DFT results

With HSE06 on r2SCAN geometries, we obtain for an O atom (bonded to 2 Ga and 2 Zn; 3.93 Å from the defect) at an O vacancy (charge +2; the missing O was bonded to 2 In and 2 Zn; nearest metals In at 2.4 Å, Zn at 2.4 Å, Zn at 2.5 Å, In at 2.7 Å and Ga at 3.4 Å) in InGaZnO4 (amorphous, low density, 5.24 g/cm³) (remark: such values missed their lab check; a learned potential made the glass) a NQCC C_Q for ¹⁷O of -4.75 MHz.